orthorhombic intermetallic TaAg2 [Cmcm, No. 63] by SOGGA -> volume 17 A^3/atom
trigonal NaHgBiF6 (sodium mercury bismuth fluoride) [P3, No. 143] by DFT-PBEsol -> volume 13 A^3/atom
cubic intermetallic Nb3Ru [Fm-3m, No. 225] by DFT-r2SCAN -> volume 17 A^3/atom
TiMoSi2C4 [P3m1], at 12 GPa by r²SCAN+SOC -> volume 11 A^3/atom
cubic intermetallic Nb2CrMn [Fm-3m, No. 225] by DFT-PBEsol -> volume 14 A^3/atom
HgZn2CdSSe3 [Cm] by DFT (LDA) -> volume 24 A^3/atom
tetragonal PdCl4 (palladium chloride) [I4_1md, No. 109] by DFT-PBEsol -> volume 22 A^3/atom
hexagonal TiCoSi (titanium cobalt silicide) [P-62m, No. 189] by r²SCAN+rVV10 -> volume 13 A^3/atom
Mn2N [P63/mmc] by TPSS -> volume 9 A^3/atom
orthorhombic BaSrPt2Ga2Sn4 [Amm2, No. 38] by AM05 -> volume 24 A^3/atom
rhombohedral Cu2NiO2 (copper nickel oxide) [R-3m, No. 166] by HISS (remark: doubtful: it relaxed to a cell whose proportions differ from the given one's by over 8%) -> volume 10 A^3/atom
tetragonal intermetallic Mg3Sc2Os [P4/mmm, No. 123] by DFT-PBEsol -> volume 21 A^3/atom